Computed values

Calculations on LiBaAlF$_{6}$ (space group F$\bar{4}$3m) with r²SCAN yield a density of 3.99 g/cm³, a formation energy with respect to competing phases of 38 meV per atom and an energy of cohesion of 5.23 eV/atom. Calculations on LaAuO$_{2}$ (space group R$\bar{3}$m) with r²SCAN yield a density of 7.82 g/cm³ and a formation energy with respect to competing phases of 62 meV per atom.